Ti6Mn5Au (Immm, no. 71) by r2SCAN meta-GGA => principal EFG component V_zz at the Au site 1.59 ×10²¹ V/m², (V_xx − V_yy)/V_zz at the Au site 0.18, Au NQCC (absolute value) 21.0 MHz, highest Au NQR frequency 10.5 MHz
Pt2AuZn4 (Cmmm) by r2SCAN meta-GGA => principal EFG component V_zz at the Pt site -11.5 ×10²¹ V/m², (V_xx − V_yy)/V_zz at the Pt site 0.22, principal EFG component V_zz at the Au site 30.6 ×10²¹ V/m², (V_xx − V_yy)/V_zz at the Au site 0.09, Au NQCC (absolute value) 404 MHz, highest Au NQR frequency 203 MHz